Calculated properties

Task: estimate the r2SCAN+rVV10 result for K2 P2 Si1 (space group Ibam) (evaluated at temperature T = 600 K).
Answer: median speed (heat carriers along the best direction) 3.5 km/s and median lifetime (heat carriers along the best direction) 1.2 ps